BaAu$_{2}$ intermetallic [#191], (11$\bar{2}$0) slab, slab thickness = 4.8 Å by DFT (PBE) (remark: doubtful: it includes the strain energy of another functional's geometry) => surface energy 0.60 J/m2
MnBi [P63/mmc], (10-10) surface, 11.2 Å film by DFT (PBE) => density of states within about 0.2 eV of the Fermi level 0.514 states/eV per atom, spin polarisation near the Fermi level -1.31 %, largest spin moment on one atom 3.542 μB
AlB2N3 [I-4m2] by HSE06@PBE => calculated smallest direct gap 5.016 eV
Ti [Fm-3m], (110) surface, 5.7 Å film by DFT (PBEsol) => mean distance to the nearest neighbour 2.694 Å, distance between the film's outermost nuclei 4.046 Å, shortest distance between two atoms 2.694 Å